r2SCAN-D4/SMD//B3LYP-D4 run on cleavage of the Ge–O bond by H3PO4 in water for the Ge(OH)3-OSiH3 cluster model of oxidized SiGe, 2 extra explicit H2O, [etchant] = 1 M, associative pathway (remark: this method missed its lab check) finished: effective activation Gibbs energy at 25 °C (maximum rise above the lowest preceding minimum, reactants included) = 35.6 kJ mol⁻¹, decadic logarithm of the Eyring–Polanyi rate per bond in s⁻¹ at 25 °C with etchant at 1 mol dm⁻³ = 6.6